First-principles data

PET-OMat-S+D3(BJ) (machine-learned potential) predicts that the neutral point defect H_i in Ge3Si3N8 (R3, no. 146) (28-atom simulation cell, with respect to the elemental phases) has an energy of formation of 0.5 eV.

vdW-DF-cx gives the neutral point defect Te_Pt in PtTe2 (platinum ditelluride) (P-3m1, no. 164) (Te-rich environment, 27 atoms per supercell) (remark: doubtful: it includes the strain energy of another functional's geometry) an energy of formation of 0.9 eV.

DFT-PBEsol gives the neutral point defect V_Se (site 2 of 3) in β-digallium triselenide (Ga-rich environment, 30 atoms per supercell) an energy of formation of 0.4 eV.

DFT (LDA) gives the neutral point defect C_i in Al4CuPt (R-3m, no. 166) (24-atom simulation cell, with respect to the elemental phases) (remark: doubtful: it includes the strain energy of another functional's geometry) an energy of formation of 2.6 eV.